Computed values

O-vacancy defect near the interface of an amorphous Hf0.5Zr0.5O2 film on amorphous SiO2, at a depth of 0.3 Å in amorphous Hf0.5Zr0.5O2 from interface 1; HISS (remark: one site in one model; a metastable level in HSE06; a lower structure may be missing; the same calculation in HSE06 missed its lab check); (+2/+1) charge transition level above the VBM of amorphous Hf0.5Zr0.5O2 4.61 eV